Crystal, Space group, Case, Method, Remark, Result
Ag8Au, I4/mmm, -, r²SCAN+SOC, -, electronic density of states near the Fermi level (within about 0.2 eV) 0.249 states/eV per atom
plutonium trichloride, P63/m, -, DFT (r2SCAN), doubtful, electronic density of states near the Fermi level (within about 0.4 eV) 0.799 states/eV per atom; spin polarisation of the electronic states near the Fermi level 100 %
In6Pd, P4/mmm, "tin dopant on an indium site (site 1 of 3), 1 in 24", r²SCAN+SOC, doubtful: it includes the strain energy of another functional's geometry, substitutional energy 0.3 eV
Pd2ZrMg, Fm-3m, "(110) face, 11.4 Å film", DFT (r2SCAN), -, average nearest-neighbor distance ⟨dNN⟩ 2.741 Å; film thickness measured between the outermost atomic centers 9.422 Å; separation of the closest pair of atoms 2.686 Å